Calculated properties

formula; system; functional; remark; log10 of the reactive uptake coefficient at 300 °C, excluding site blocking by the layer
H-transfer step AlH₃(N(CH₃)₃)* → AlH₂(N(CH₃)₃)* + H* on Ru(0001) carrying 9.8 preadsorbed O per nm²; 1.02 nm² surface supercell; harmonic transition-state theory on r²SCAN+rVV10//rev-vdW-DF2; "the same calculation in rev-vdW-DF2 missed its lab check on clean surfaces' barriers; the layer rearranges into a higher form than its reference, and a lower one may exist; any barrier to entering the layer is left out; may be too fast, as any rise to the separated fragments isn't counted"; 0.0